{"compound": "amorphous InGaZnO4 (cooled at 3 K/ps)", "system": "O atom (bonded to 2 In and 2 Zn; 3.66 Å from the defect) at interstitial H (charge -1; as a hydroxyl; nearest metals Zn at 2.5 Å, Zn at 2.6 Å, Ga at 2.7 Å, Zn at 2.8 Å and Ga at 3.2 Å)", "method": "HSE06 on r2SCAN geometries", "remark": "such values missed their lab check; a learned potential made the glass; metals trap two of the electrons, and in HSE06 such forms are almost never as stable as charge +1; includes a lasting rearrangement of the glass", "NQCC C_Q for ¹⁷O [MHz]": 3.22}